Calculated properties

silanol-terminated SiO2 (α-cristobalite, (101) face) with 4.9 single ≡Si–OH sites per nm², surface O atom (bonded to H and Si, and to Ta of the adsorbate; level with the adsorbate-free surface's top heavy atom) beside the adsorbed product of the step O-TaCl4* + SiH4 → O-TaHCl3* + SiH3Cl (earlier: TaCl5 binds at O-H and loses Cl as HCl), at a coverage of 0.61/nm² | r2SCAN+rVV10 (remark: the product may have lower forms) | oxygen–hydrogen bond length: 0.97 angstrom | oxygen–silicon bond length: 1.66 angstrom | interatomic distance of the O-Ta bond (substrate to adsorbate): 2.39 angstrom